Calculated properties

orthorhombic PdCu5Zn6 in Cmmm, No. 65, (010) slab, slab thickness = 5.7 Å; HISS; work function: 4.37 eV
tetragonal ZrPd3 in I4/mmm, No. 139, (100) slab, slab thickness = 5.9 Å; PBEsol; work function: 4.35 eV
TiRu, film with its surfaces parallel to the (110) planes, about 9 Å thick, with tantalum in place of the outermost titanium; WC; work function: 4.76 eV
Ru2Co3, (001) film, about 13 Å thick ({110} on the underlying cubic axes); PBEsol+SOC; work function: 4.62 eV
tetragonal Zr3TiRh4 in P4/mmm, No. 123, (110) slab, slab thickness = 6.6 Å; HSE06; work function: 3.93 eV
half-Heusler ZrPdGe, (110) slab, slab thickness = 10.8 Å; PBEsol; work function: 4.02 eV
In3Sn in Pm-3m, (111) surface, 8.1 Å film; HSE06 (remark: doubtful); work function: 3.93 eV
trigonal SrSn2Ge2 in P-3m1, No. 164, (11-20) slab, slab thickness = 9.6 Å; LDA; work function: 3.80 eV
monoclinic CrCo5 in C2/m, No. 12, (100) slab, slab thickness = 3.7 Å; r2SCAN (remark: doubtful); work function: 4.34 eV
orthorhombic Nb3AsP2 in Fdd2, No. 43, (100) slab, slab thickness = 4.8 Å; PBEsol; work function: 4.61 eV
orthorhombic FeB4, (001) slab, slab thickness = 6.0 Å; PBEsol; work function: 5.44 eV
orthorhombic TiRh2 in Pnma, No. 62, (100) slab, slab thickness = 10.5 Å; HSE12s; work function: 4.14 eV
trigonal Sc3Zn2Ga in P-3m1, No. 164, (11-20) slab, slab thickness = 7.0 Å; LDA; work function: 4.09 eV
LaPtAuSi2, film with its surfaces parallel to the (100) planes, slab thickness of about 11 Å, indexed in the ordered cell, Au atoms nearest the surface replaced with Pd; PBEsol; work function: 4.00 eV
tetragonal Rh3Pt in I4/mmm, No. 139, (100) slab, slab thickness = 7.6 Å; r2SCAN; work function: 5.27 eV
tetragonal Ta2Sn in I4/mmm, No. 139, (001) slab, slab thickness = 9.0 Å; r2SCAN; work function: 3.99 eV
tetragonal IrPd3 in I4/mmm, No. 139, (100) slab, slab thickness = 7.8 Å; MS-B86bl; work function: 5.05 eV
hexagonal Pt3Al2 in P63/mmc, No. 194, (0001) slab, slab thickness = 13.0 Å; r2SCAN; work function: 4.85 eV
hexagonal Co5Ni in P-62m, No. 189, (10-10) slab, slab thickness = 14.8 Å; BEEF-vdW; work function: 4.57 eV
TiAuZn2 in Fm-3m, (110) surface, 8.7 Å film; r2SCAN; work function: 4.42 eV
RhPCl2, Si substituting for P in a sheet, 1 in 9; MS1 (remark: doubtful); work function: 6.68 eV
cubic NbW2Mo in F-43m, No. 216, (110) slab, slab thickness = 6.7 Å; r²SCAN+SOC; work function: 4.72 eV
AlCl3, Pb_Al center in a sheet, substituted fraction x = 1/8; LDA; work function: 6.86 eV
tetragonal Zr4NbC4 in I4/m, No. 87, (001) slab, slab thickness = 9.3 Å; HSE06; work function: 3.36 eV
tetragonal Zr8Sn in I4/mmm, No. 139, (110) slab, slab thickness = 20.4 Å; LDA; work function: 4.35 eV
hexagonal Zr4ZnGaC2 in P-6m2, No. 187, (11-20) slab, slab thickness = 8.2 Å; LDA; work function: 3.20 eV
orthorhombic InNiO3 in Pnma, No. 62, (100) slab, slab thickness = 10.6 Å; r²SCAN+rVV10; work function: 6.20 eV
trigonal BaY2S3 in P-3m1, No. 164, (10-10) slab, slab thickness = 10.3 Å; HSE06; work function: 3.58 eV
tetragonal V2In in I4/mmm, No. 139, (110) slab, slab thickness = 8.9 Å; PBEsol; work function: 4.58 eV
TiIn in Pmma, (110) surface, 10.2 Å film; LDA; work function: 3.86 eV
Ta5RhPt4 in P4/mmm, (101) surface, 5.5 Å film; HSE06; work function: 4.66 eV
Hf4ZrS8Te2, P_S center (site 2 of 4) in a sheet, substituted fraction x = 1/24; PBEsol (remark: doubtful); work function: 5.35 eV